Calculated properties

At the HSE06 level, a Si vacancy near the interface of SiO2 on the polar faces of 4H-SiC (model 3) (0.6 Å into the 4H-SiC from interface 1, the Si face, (0001), of 4H-SiC against SiO2, at a site bonded to 3 C + 1 O) (remark: one site in one model; a metastable level; includes a wider rearrangement of the stack; this method missed its lab check) shows an E_t − E_v (-1/-2), 4H-SiC of 2.12 eV, an E_CBM − ε(-1/-2) in 4H-SiC of 1.02 eV, a (-1/-2) charge transition level above the VBM of amorphous SiO2 of 4.63 eV and a (-1/-2) charge transition level below the CBM of amorphous SiO2 of 2.84 eV.